DFT results

mBEEF run on Cd4MgSe4Te (space group Imm2, No. 44) finished: electron effective mass = 0.14 m_0
r²SCAN+D3(BJ)-ATM run on NaLa2TaO6 (space group R3) (remark: doubtful) finished: electron effective mass = 3.05 m_0
r²SCAN+rVV10 run on Ge3S5Se (space group R3, No. 146) finished: electron effective mass = 0.35 m_0
PBEsol run on RbRhTe2 (space group P-3m1, No. 164) finished: electron effective mass = 0.25 m_0